Simulation summary

r²SCAN gives an O atom (bonded to 2 Ga and 1 Zn; 3.37 Å from the defect) at an O vacancy (charge 0; the missing O was bonded to 1 In, 1 Ga and 1 Zn; nearest metals Ga at 1.5 Å, Zn at 1.7 Å, In at 2.1 Å, Ga at 2.8 Å and Ga at 3.3 Å) in a-InGaZnO4 (low density, 5.53 g/cc) (remark: not checked against measurements; a learned potential made the glass; with the core hole its sign may differ) an initial-state O 1s core-level binding energy shift relative to the O average in the defect-free film of -0.36 eV and an initial-state O 1s core-level shift (CLS) from the same atom's binding energy in the pristine structure of 0.00 eV.